Simulation summary

Formula & System & Functional & Remark & Basal-plane high-frequency permittivity ε$_{∞}$,11, 3 ∥ c & High-frequency relative permittivity ε$_{∞}$ along c \\
\hline
wurtzite-type AlN with scandium substituted on 27.1% of the cation sites & (0001) film at -1% biaxial strain, one quasi-random Al35Sc13N48 cell & LDA & the same calculation in r2SCAN+rVV10 missed its lab check & 5.19 & 5.44 \\